Within DFT (r2SCAN), Sn on Al's site in zinc-blende AlAs (F-43m) is found to have a net atomic charge of Sn from Bader analysis, defect charge state +1 of 0.87 e.

Within r2SCAN+rVV10, a top Sn atom (originally bonded to 5 O) carrying 4 OCH3 (the surface has 4 H on its O atoms) on bare (110) surface of rutile SnO₂ (1.29 nm² cell) (remark: a state may be metastable; sensitive to the slab's thickness) is found to have an atomic charge of Sn from Bader analysis of 2.51 e, a total ligand charge by Bader partitioning of -2.49 e, a displacement of the Sn atom toward the vacuum of 2.79 Å, a shortest Sn–surface bond length of 2.07 Å and a remaining back-bond count of the Sn atom to the surface of 2.

A top Sn atom (originally bonded to 6 F) carrying 3 acac (the surface has 3 F fewer) on SnF₄(001) facet (1.65 nm² cell) was studied in r2SCAN+rVV10 (remark: a state may be metastable; crowded by its periodic images), where its atomic charge of Sn from Bader analysis equals 2.69 e, its total ligand charge by Bader partitioning equals -1.63 e, its displacement of the Sn atom toward the vacuum equals 2.21 Å, its shortest Sn–surface bond length equals 2.17 Å and its remaining back-bond count of the Sn atom to the surface equals 2.

Within DFT (r2SCAN), substitutional Sn on the Cd site in cubic CdS (F4̄3m) (remark: this charge state isn't settled) is found to have a net atomic charge of Sn from Bader analysis, defect charge state +2 of 1.65 e and a net atomic charge of Sn from Bader analysis, defect charge state 0 of 1.07 e.

Within r2SCAN+rVV10, substitutional Sn on the P site in zinc-blende InP (F4̄3m) is found to have a net atomic charge of Sn from Bader analysis, defect charge state -1 of -0.35 e.

Substitutional Sn on the B site in cubic BAs (F4̄3m) was studied in DFT (r2SCAN), where its net atomic charge of Sn from Bader analysis, defect charge state +1 equals 0.81 e.